CoPt2IrTe6 (P-3m1) was studied in r2SCAN+rVV10, where its theoretical density equals 9.98 g cm⁻³, its formation energy with respect to competing phases equals 41 meV atom⁻¹ and its atomisation energy per atom equals 4.32 eV per atom.
Within r2SCAN meta-GGA, ZnCr₂Sc (No. 1) is found to have a theoretical density of 5.49 g cm⁻³ and an atomisation energy per atom of 3.21 eV per atom.
Within r2SCAN+rVV10, IrAlMgNaO₆ (No. 149) is found to have a theoretical density of 4.85 g cm⁻³ and an atomisation energy per atom of 5.08 eV per atom.
AgCu₂Ir (No. 225) was studied in r2SCAN meta-GGA, where its theoretical density equals 13.11 g cm⁻³, its formation energy with respect to competing phases equals 275 meV atom⁻¹, its atomisation energy per atom equals 4.17 eV per atom and its DOS at E_F equals 0.70 per eV per atom.
Ni3Cr4NbO12 (P1) was studied in r2SCAN+U, where its theoretical density equals 5.55 g cm⁻³.
Experimentally, MnSi2 (tetragonal) has a density of 5.24 g/cm³. MnSi2 (C2/m) was studied in r2SCAN meta-GGA, where its theoretical density equals 5.21 g cm⁻³, its formation energy with respect to competing phases equals 9 meV atom⁻¹ and its atomisation energy per atom equals 4.42 eV per atom.
Be₅MgP₄ (No. 10) was studied in r2SCAN meta-GGA, where its theoretical density equals 2.33 g cm⁻³ and its atomisation energy per atom equals 3.87 eV per atom.
Within r2SCAN meta-GGA, ZrScSrN₃ (No. 11) is found to have a theoretical density of 5.46 g cm⁻³, a formation energy with respect to competing phases of 31 meV atom⁻¹ and an atomisation energy per atom of 6.05 eV per atom.